DFT results

1. gas-phase protolysis transition state [Ga(CH3)3···HN(CH3)2]‡ leading to Ga(N(CH3)2)(CH3)2 + CH4, on the singlet potential energy surface: ωB97X-D3(BJ) bond-forming H···C distance 1.40 Å, Mayer bond order of the incipient H···C bond 0.51
2. reactant adduct in the vapor-phase protolysis step Sn(CH3O)(CH3)3 + CH3OH → Sn(CH3O)2(CH3)2 + CH4, spin-zero state: ωB97X-D3(BJ) H–C distance (bond formed in the reaction) 3.34 Å, H-C Mayer bond order (bond formed by the reaction) 0.00